Task: estimate the PBEsol+DMFT at 600 K with J = 0.55 eV and a fixed double counting result for KCrCoP$_2$ (I$\bar{4}$m2) (j: 0.55, double counting: fixed, kelvin: 600).
Answer: proportion of states on the magnetic ions at the poorer edge of the DMFT band gap, defined as 0 if the gap is absent or set by a broad band 0.0 %

Q: What does PBEsol+DMFT at 600 K give for BaLa$_2$Cr$_2$TiO$_9$ (P$\bar{3}$m1) (double counting: following, kelvin: 600)?
A: The proportion of states on the magnetic ions at the poorer edge of the DMFT band gap, defined as 0 if the gap is absent or set by a broad band is 33 %.

Task: estimate the PBEsol+DMFT at 600 K with a fixed double counting result for Fe$_2$Co$_6$H (I4/mmm) (double counting: fixed, kelvin: 600).
Answer: proportion of states on the magnetic ions at the poorer edge of the DMFT band gap, defined as 0 if the gap is absent or set by a broad band 0.0 %

Task: estimate the PBEsol+DMFT at 600 K result for SrPd2O4 (I41/a) (double counting: following, kelvin: 600).
Answer: proportion of states on the magnetic ions at the poorer edge of the DMFT band gap, defined as 0 if the gap is absent or set by a broad band 0.0 %

Q: What does PBEsol+DMFT at 600 K with a fixed double counting give for YFe2Ge2 (I4/mmm) (double counting: fixed, kelvin: 600)?
A: The proportion of states on the magnetic ions at the poorer edge of the DMFT band gap, defined as 0 if the gap is absent or set by a broad band is 0.0 %.

Q: What does PBEsol+DMFT at 600 K give for BeMnCl4 (Cmcm) (double counting: following, kelvin: 600)?
A: The proportion of states on the magnetic ions at the poorer edge of the DMFT band gap, defined as 0 if the gap is absent or set by a broad band is 48 % and the site-averaged persistent magnetic moment μ_Mn in DMFT is 4.9 μ_B.

Task: estimate the PBEsol+DMFT at 600 K with a fixed double counting result for TiFeAs (I4/mmm) (double counting: fixed, kelvin: 600).
Answer: proportion of states on the magnetic ions at the poorer edge of the DMFT band gap, defined as 0 if the gap is absent or set by a broad band 0.0 %

Task: estimate the PBEsol+DMFT at 600 K result for 2H-barium manganese trioxide (P6$_3$/mmc).
Answer: proportion of states on the magnetic ions at the poorer edge of the DMFT band gap, defined as 0 if the gap is absent or set by a broad band 65 % and site-averaged persistent magnetic moment μ_Mn in DMFT 2.9 μ_B